DFT results

With r2SCAN, we obtain for Li2AuSn in #216 an interband imaginary permittivity ε″ at 0.5 eV of 19, an interband imaginary permittivity ε″ at 0.75 eV of 20, an interband imaginary permittivity ε″ at 1 eV of 8.8, an interband imaginary permittivity ε″ at 1.25 eV of 4.0, an interband imaginary permittivity ε″ at 1.5 eV of 2.4 and an interband imaginary permittivity ε″ at 2 eV of 1.2.
Calculations on Cs2ZrI6 in Fm-3m with r²SCAN with spin–orbit coupling yield a spin splitting of the valence band of 0.00 meV, a spin-splitting parameter α of the valence band of 0.00 eV Å, a conduction band spin-splitting energy of 0.00 meV and a linear spin-splitting coefficient of the conduction band of 0.00 eV Å.